First-principles data

Compound, System, Method, Remark, Result
WSe2, "recoiling Se atom, 2H polytype, bonded to 3 W, 150-atom cell at 0 K, at r2SCAN+rVV10's lattice, kicked about 3° off [0001], 47° from pointing at a bonded neighbour, on a line that passes 0.2 Å from the Se atom 3.3 Å ahead, one trajectory after a recoil of 42.8 eV", r2SCAN molecular dynamics, -, PKA kinetic energy at t = 697.29 fs 0.45 eV; PKA kinetic energy at t = 1044.54 fs 0.89 eV; PKA kinetic energy at t = 1557.76 fs 1.23 eV
non-crystalline Ga-Zn oxide of metal composition Ga:Zn = 5:1, "O atom (bonded to 3 Ga; 3.45 Å from the defect) at interstitial H (charge -1; as a hydroxyl; nearest metals Zn at 2.5 Å, Ga at 2.5 Å, Ga at 2.6 Å, Ga at 2.6 Å and Ga at 2.8 Å)", r²SCAN, such values missed their lab check; a learned potential made the glass; metals trap two of the electrons, C_Q (e²qQ/h) of ¹⁷O 5.46 MHz; EFG tensor asymmetry 0.54